DFT results

[PBE] RuCo3Si8 (Cmmm), pressure: 2.5 GPa: longest distance from Co to its first shell of neighbours = 2.348 Å, change in volume = -1.358 %